With r2SCAN ΔSCF on r2SCAN+rVV10 geometries, we obtain for a C atom (bonded to H and 2 C; one of 2 alike) of intact adsorbed thiophene on bare anatase TiO2(101) (coverage 0.86 per nm²) (remark: not checked against measurements) a core-level C 1s binding-energy shift (relative to C bonded to H and 2 C in gaseous thiophene) of -0.42 eV, an initial-state part of the C 1s shift (relative to C bonded to H and 2 C in gaseous thiophene) of 0.76 eV and a final-state (screening) part of the C 1s shift (relative to C bonded to H and 2 C in gaseous thiophene) of -1.18 eV.
Calculations on a C atom (in C5H5Mg; bonded to H, 2 C and Mg; one of 5 alike) of the adsorbed product of the step O-H* + MgCp2 → O-Mg(C5H5)* + CpH on hydroxylated monoclinic HfO2(001) surface (7.6 bridging OH/nm²) (θ = 0.95 nm⁻²) with r2SCAN ΔSCF on r2SCAN+rVV10 geometries (remark: not checked against measurements; the product may have lower forms) yield a C 1s binding energy shift relative to C bonded to H, 2 C and Mg in gas-phase MgCp2 of -1.14 eV, an initial-state component of the C 1s core-level binding energy shift, referenced to C bonded to H, 2 C and Mg in isolated gas-phase MgCp2 of -0.19 eV and a final-state relaxation contribution to the C 1s core-level binding-energy shift vs. gaseous MgCp2 (C bonded to H, 2 C and Mg) of -0.95 eV.
Calculations on a C atom (in a molecule with no bond to the surface; bonded to 3 H and C; one of 2 alike) of intact adsorbed Ru(EtCp)2 on H/Ru(0001) (1 ML, fcc hollow) (θ = 0.99 nm⁻²) with RPBE ΔSCF on r2SCAN+rVV10 geometries (remark: not checked against measurements) yield a core-level C 1s binding-energy shift (relative to C bonded to 3 H and C in gaseous Ru(EtCp)2, after adding the adsorbate-free surface's work function) of -1.12 eV.
Calculations on a C atom (in C9H17N2Zr; bonded to 3 H and N; one of 4 alike) of the adsorbed product of the step O-H* + ZrCp(NMe2)3 → O-Zr(C5H5)(NMe2)2* + HNMe2 on a-Ta2O5 with OH coverage of 4.7 nm⁻² (θ = 0.79 nm⁻²) with HSE06 ΔSCF on r2SCAN+rVV10 geometries (remark: not checked against measurements; one small patch, and a learned potential made the glass; the surface is metastable, as it has a lower form; the product may have lower forms) yield a C 1s core-level shift relative to C bonded to 3 H and N in gas-phase ZrCp(NMe2)3 of -0.18 eV.
Calculations on a C atom (bonded to H and 2 C; the highest in binding energy of 3 such; one of 2 alike) of gaseous phenol (isolated-molecule calculation) with all-electron r2SCAN ΔSCF on r2SCAN+rVV10 geometries yield a C 1s core-level shift with respect to C bound to 4 H atoms in gaseous CH4 of -0.52 eV.
With r2SCAN ΔSCF on r2SCAN+rVV10 geometries, we obtain for a C atom (in C2H5S; bonded to 2 H, C and S) of reacted EtSH (split into C2H5S (on Si) and H (on C)) on 4H-SiC (11-20), clean (θ = 0.93 nm⁻²) (remark: not checked against measurements; other products may be lower) a C 1s BE shift from C bonded to 2 H, C and S in gaseous EtSH of -1.42 eV, an initial-state part of the C 1s shift (relative to C bonded to 2 H, C and S in gaseous EtSH) of 0.58 eV and a final-state (screening) part of the C 1s shift (relative to C bonded to 2 H, C and S in gaseous EtSH) of -2.00 eV.
Calculations on a C atom (in CH3Al; bonded to 3 H and Al) of reacted AlMeCl2 (split into CH3Al (on Co) and 2 × Cl (on Co)) on clean Co(0001) (θ = 1.19 nm⁻²) with PBEsol ΔSCF on r2SCAN+rVV10 geometries (remark: not checked against measurements; other products may be lower; the hole is probably overscreened in this small cell) yield a core-level C 1s binding-energy shift (relative to C bonded to 3 H and Al in gaseous AlMeCl2, after adding the adsorbate-free surface's work function) of -1.77 eV.
Calculations on a C atom (bonded to 3 H and N; C-N 1.46 Å; one of 2 alike) of intact adsorbed Hf(NEtMe)4 on a-InGaZnO4 with OH coverage of 6.9 nm⁻² (θ = 0.43 nm⁻²) with PBEsol ΔSCF on r2SCAN+rVV10 geometries (remark: not checked against measurements; one small patch, and a learned potential made the glass; the surface is metastable, as it has a lower form; at best metastable, as a reacted form is lower) yield a C 1s binding-energy shift relative to gas-phase Hf(NEtMe)4 (C bonded to 3 H and N), averaged over 4 atoms of this kind of -1.01 eV.
With r2SCAN ΔSCF on r2SCAN+rVV10 geometries, we obtain for a C atom (in a molecule with no bond to the surface; bonded to 3 H and N; C-N 1.45 Å; one of 7 alike) of intact adsorbed Sn(NMe2)4 on (101) surface of α-cristobalite SiO2 bearing 2.4 trimethylsiloxy and 2.4 OH groups per square nanometer (θ = 0.61 nm⁻²) (remark: not checked against measurements; one of several forms of this termination; at best metastable, as a reacted form is lower) a C 1s core-level shift relative to C bonded to 3 H and N in gas-phase Sn(NMe2)4 of -0.50 eV, an initial-state C 1s binding-energy shift vs. C bound to 3 H and N in gas-phase TDMASn of 0.21 eV and a screening part of the carbon 1s chemical shift, ref. C bound to 3 H and N in gaseous TDMASn of -0.71 eV.
With PBEsol ΔSCF on HSE06 geometries, we obtain for a C atom (bonded to 4 Si at 1.86 to 2.03 Å; 2.9 Å from the defect's centre; 1.0 Å into the 4H-SiC from the interface) at interstitial H (charge -1; 1.2 Å into the amorphous SiO2 from the interface) in a stack of SiO2/4H-SiC(1-100) (remark: atoms' shifts narrowly missed their lab check; one small model of the interface; its carriers may lie in a trap of the stack's own; atoms move off their sites; the H stays a proton, with its electrons on the stack's own atoms) a C 1s CLS vs. the same atom with the defect absent of -0.81 eV, a C 1s ΔBE, initial-state part (with defect minus without, same atom) of -0.73 eV and a core-hole screening contribution to the C 1s shift with respect to the same atom in the absence of the defect of -0.08 eV.
Calculations on a C atom (bonded to H, O and 2 C) of intact adsorbed iPrOH on bare bixbyite In2O3(111) (coverage 0.56 per nm²) with PBEsol ΔSCF on r2SCAN+rVV10 geometries (remark: not checked against measurements) yield a carbon 1s core-level binding-energy shift relative to carbon bonded to H, O and 2 carbon in gaseous 2-propanol of -0.25 eV.
Calculations on a C atom (in C14H17Ru; bonded to H, 2 C and Ru; one of 4 alike) of reacted Ru(EtCp)2 (split into C14H17Ru (on Al and Ru) and H (on Ru)) on bare, unpassivated (110) RuAl (θ = 1.00 nm⁻²) with r2SCAN ΔSCF on r2SCAN+rVV10 geometries (remark: not checked against measurements; other products may be lower) yield a core-level C 1s binding-energy shift (relative to C bonded to H, 2 C and Ru in gaseous Ru(EtCp)2, a weighted mean over 8 such atoms, after adding the adsorbate-free surface's work function) of -0.99 eV, an initial-state part of the C 1s shift (relative to C bonded to H, 2 C and Ru in gaseous Ru(EtCp)2, a weighted mean over 8 such atoms, after adding the adsorbate-free surface's work function) of 1.34 eV and a final-state (screening) part of the C 1s shift (relative to C bonded to H, 2 C and Ru in gaseous Ru(EtCp)2, a weighted mean over 8 such atoms, after adding the adsorbate-free surface's work function) of -2.33 eV.